Formula, Symmetry, System, Method, N_p↑ − N_p↓ in the atom's PAW sphere [electrons]
alpha-quartz SiO2, P3221, "Ga on Si's site next to Ge on Si's site, charge +1, spin 1, about C1 symmetry, nucleus: O with 1 Si at 1.70 Å and 1 Ga at 1.90 Å, 2.84 Å from the atom with the most spin", hybrid DFT (HSE06), 0.638